Calculated properties

## ScAgMo2O8 in P-3m1
DFT-PBEsol results
energy of formation: -2.1 eV per atom

## LaIr2Sn2 in I4/mmm
DFT-PBEsol results
volume: 22 Å³ per atom

## BiAs7S12 in Pm, (010) biaxial strain, ε = +0.8%
HSE06+D3(BJ) results
calculated band gap: 1.6 eV

## Lu2AsTe in P3m1
r2SCAN+SOC results
remark: doubtful: it includes the strain energy of another functional's geometry
energy relative to the P63/mmc order: 53.32 meV/atom

## copper aluminum oxide in C2
MACE-MPA-0 (machine-learned potential) results
remark: doubtful
shear modulus (Hill average): 32.20 GPa
Young's modulus (Hill average): 89.32 GPa
Poisson's ratio (Hill average): 0.387
longitudinal speed of sound in a polycrystal: 6.241 km/s
transverse speed of sound in a polycrystal: 2.679 km/s
elastic Debye temperature: 401.2 K

## C8H8Br4 in P21/c
r2SCAN+D3(BJ) results
remark: doubtful
mean electron mass: 2.38 electron masses

## NiCu6 in C2/m
MACE-MPA-0 (machine-learned potential) results
remark: without LO-TO splitting
top optical phonon: 238 cm⁻¹

## ZrNi2Cu3 in P6/mmm
DFT-PBEsol results
volume: 13 Å³ per atom

## MoSnS2Se2 in R3m, P = 3 GPa
rev-vdW-DF2 results
calculated band gap: 0.0 eV

## V2SiGe in Pmmm
rev-vdW-DF2 results
volume: 14 Å³ per atom

## ordered Ga0.25Al0.75Sb0.25As0.75 in P3m1, under biaxial strain of +2.4% in the (0001) plane, other dimensions fixed
DFT-HSE06 results
calculated smallest direct gap: 0.532 eV
energy relative to the unstrained cell: 13.97 meV/atom
mean in-plane stress, positive in tension: 3.642 GPa

## Ru in R-3m
DFT-r2SCAN results
density: 12.35 g/cm³
mean distance to the nearest neighbour: 2.629 Å
lattice constant a: 2.703 Å
lattice constant c: 19.32 Å
mean distance from the Ru site to its 12 nearest neighbours: 2.679 Å
expt.: Ru (hexagonal close packed, P63/mmc): density = 12.2 g/cm³

## Ir2AgCuAl6 in P3m1, in the Ni2AgCuAl6 lattice
DFT-PBEsol results
density of states within about 0.2 eV of the Fermi level: 0.254 states/eV per atom

## HfV2In in P4/mmm, in the HfZr2In lattice
PET-OMat-S (machine-learned potential) results
elastic constant C11: 28.01 GPa
elastic constant C12: 11.77 GPa
elastic constant C13: 19.12 GPa
elastic constant C33: 18.79 GPa
elastic constant C44: 24.92 GPa

## LiScTaCoCu2Al3 in Pm
DFT-PBEsol results
bulk modulus: 110 GPa

## LuHfTi2N4 in P2/m
PET-OMat-S (machine-learned potential) results
remark: without LO-TO splitting
top optical phonon: 596 cm⁻¹